We ran r²SCAN+rVV10 on the band of the Mo-O stretch of O bonded to Mo (one mode per cell) at the reacting site after the step MoO2Cl2 → MoO2Cl* + Cl* on Ru(0001), with a quarter layer of O in hcp hollows (2×2) (1.0 nm² cell) (remark: the product may have lower forms) and found that its mean length of the stretching bonds is 1.690 Å and its Cartesian force constant between the bond's two atoms (along the bond) is 46.6 eV/Å². We ran rev-vdW-DF2 on the band of the Ga-O stretch of O bonded to Ga and Mo (mixed with the skeletal bend at Mo bonded to Cl and three O; one mode per cell) at the reacting site after the step O-H* + MoO2Cl2 → O-MoO2Cl* + HCl on (110) face of GaAs whose topmost Ga atoms each carry one OH and whose topmost As atoms each carry one H (1.4 nm² cell) (remark: the product may have lower forms) and found that its mean length of the stretching bonds is 1.907 Å. We ran DFT (PBEsol) on the band of the Si-H stretch of SiH bonded to three Si (2 modes per cell) beside the reacting site before the step SiH2Cl2(g) → SiHCl2* + H* (at two bonded surface atoms (bare Si and bare Si)) on otherwise H-covered Si(110) (1.3 nm² cell) and found that its mean length of the stretching bonds is 1.510 Å. We ran r²SCAN+rVV10 on the band of the Al-O stretch of OH bonded to Al and Hf (one mode per cell) at the reacting site after the step O-H* + HfCl4 → O-HfCl3* + HCl on AlN(10-10), with one OH on each top Al and one H on each top N (0.9 nm² cell) (remark: the product may have lower forms) and found that its mean length of the stretching bonds is 1.774 Å and its Cartesian force constant between the bond's two atoms (along the bond) is 14.5 eV/Å². When the band of the symmetric Mo-C stretch of CH3 bonded to three Mo (one mode per cell) at the reacting site before the step Me* + H* → CH4 (earlier: CH4 dissociates at a bond to H) on Mo(110) (clean) (1.1 nm² cell) is calculated with r²SCAN+rVV10, the mean length of the stretching bonds is 2.349 Å and the Cartesian force constant between the bond's two atoms (along the bond) is 3.6 eV/Å². We ran rev-vdW-DF2 on the band of the C-H stretch of CH bonded to two C and Ru (5 modes per cell) at the reacting site before the step O-Ru(C5H5)* + H2O + H2O → O-Ru(OH)* + CpH + H2O (earlier: RuCp2 binds at O-H and loses Cp as CpH) on OH-terminated α-cristobalite SiO₂(101) with 4.9 single Si-OH groups per nm² (1.6 nm² cell) and found that its mean length of the stretching bonds is 1.090 Å. When the band of the Ta-Cl stretch of Cl bonded to Hf and Ta (mixed with the Ta-Cl stretch of Cl bonded to Ta; one mode per cell) at the reacting site after the step O-H* + TaCl5 → O-TaCl4* + HCl on hydroxylated (-111) surface of monoclinic HfO₂ with 2.3 terminal OH/nm² and 2.3 bridging OH/nm² (1.3 nm² cell) is calculated with rev-vdW-DF2 (remark: the product may have lower forms), the mean length of the stretching bonds is 2.437 Å. We ran r²SCAN+rVV10 on the band of the O-H stretch of hydrogen-bonded OH bonded to Ga and In (the lower in wavenumber of 2 such; one mode per cell) at the reacting site after the step O-H* + O-WF5* → (O)2WF4* + HF (earlier: WF6 binds at O-H and loses F as HF) on amorphous InGaZnO₄ surface carrying 6.9 × 10¹⁴ OH/cm² (1.2 nm² cell) (remark: one small patch, and a learned potential made the glass; the product may have lower forms) and found that its mean length of the stretching bonds is 0.992 Å, its Cartesian force constant between the bond's two atoms (along the bond) is 36.0 eV/Å² and its hydrogen-bond length from H to O is 1.71 Å. When the band of the Al-Cl stretch of Cl bonded to Al and Mo (mixed with the antisymmetric Mo-Cl stretch of Cl bonded to Al and Mo; Al-Mo stretch of Mo bonded to four Al and four Cl; 3 modes per cell) at the reacting site before the step MoCl4* → MoCl3* + Cl* (earlier: MoCl5 dissociates at its bond to Cl) on Al(111) (clean) (1.1 nm² cell) is calculated with rev-vdW-DF2, the mean length of the stretching bonds is 2.348 Å. We ran r²SCAN+rVV10 on the band of the N-H stretch of NH bonded to two Si (one mode per cell) at the reacting site before the step N-H* + Hf(NMe2)4 → N-Hf(NMe2)3* + HNMe2 on a-Si₃N₄ with 4.3 NH₂ sites/nm² and 4.3 NH sites/nm² (1.2 nm² cell) (remark: one small patch, and a learned potential made the glass) and found that its mean length of the stretching bonds is 1.011 Å and its Cartesian force constant between the bond's two atoms (along the bond) is 42.1 eV/Å². We ran DFT (PBEsol) on the band of the O-H stretch of OH bonded to Al (one mode per cell) at the reacting site after the step O-H* + HfCl4 → O-HfCl3* + HCl on hydroxylated α-Al₂O₃(1-102) with terminal and bridging OH densities of 4.1 and 4.1 nm⁻² (1.2 nm² cell) (remark: the product may have lower forms) and found that its mean length of the stretching bonds is 0.969 Å. When the band of the symmetric Ti-Cl stretch of Cl bonded to Rh and Ti (mixed with the Rh-Cl stretch of Cl bonded to Rh and Ti; one mode per cell) at the reacting site after the step TiCl4 → TiCl3* + Cl* on Rh(111) (clean) (1.0 nm² cell) is calculated with DFT (PBEsol) (remark: the product may have lower forms), the mean length of the stretching bonds is 2.302 Å.